First-principles data

crystal  case  method  remark  result
breakdown of CH$_{3}$NC(CH$_{3}$)(O)NCH$_{3}$ already adsorbed on rhodium (111) into CH$_{3}$NC(CH$_{3}$)O* and CH$_{3}$N*  -  rev-vdW-DF2  not checked against measurements  reaction energy E$_{rxn}$, non-interacting separate adsorbates -1.69 eV
OH-terminated amorphous SiO$_{2}$ (4.1 OH nm⁻²)  reaction O-H* + Hf(NMe2)4 → O-Hf(NMe2)3* + HNMe2 (Hf(NMe2)4 = tetrakis(dimethylamido)hafnium) at a full inhibitor layer of trimethoxy(propyl)silane (bound by Si(nPr)(OMe)3 + H* → SiC5H13O2* + CH4O; 2.8 per nm²), lateral cell area: 1.45 nm²  ωB97M-V//r²SCAN+rVV10  not checked against measurements; one patch of a glass that a learned potential made; the slab has a lower form  energy of the separated products relative to the separated reactants -0.09 eV
the reaction CH3C(CH2)N* + O* → CH3C(CH)N* + OH* on Mo(110)  -  r²SCAN+rVV10//rev-vdW-DF2  not checked against measurements  reaction energy E$_{rxn}$, non-interacting separate adsorbates 0.70 eV
the reaction PH3* → PH2* + H* on Si-terminated tetragonal MoSi2(112)  -  optB88-vdW//rev-vdW-DF2  not checked against measurements  reaction energy E$_{rxn}$, non-interacting separate adsorbates -0.88 eV
CO* → C* + O* on CO-precovered Ru(0001) (5.9 CO/nm²)  simulation cell of 1.02 nm² in the surface plane  r²SCAN+rVV10//rev-vdW-DF2  not checked against measurements  reaction energy E$_{rxn}$, non-interacting separate adsorbates -0.26 eV
reaction W(N(CH3)2)* → W(CH3NCH2)* + H* on W(110)  -  rev-vdW-DF2  this method puts whole depositions too far uphill  reaction energy E$_{rxn}$, non-interacting separate adsorbates -0.74 eV
reaction of adsorbed Ta(CH$_{3}$CH(CH$_{2}$)CH$_{3}$)Cl$_{4}$ with adsorbed H to give adsorbed TaCl$_{4}$ and CH$_{3}$CH(CH$_{3}$)CH$_{3}$ on Al-terminated Al$_{3}$Ta(110)  -  optB88-vdW//rev-vdW-DF2  this method puts whole depositions too far uphill; the program warned about an electronic state  reaction energy E$_{rxn}$, non-interacting separate adsorbates -1.57 eV
reaction ZrCl3* → ZrCl2* + Cl* on Si-terminated ZrSi2(021) (axes c < a < b)  -  RPBE//rev-vdW-DF2  this method puts whole depositions too far uphill  reaction energy E$_{rxn}$, non-interacting separate adsorbates -0.04 eV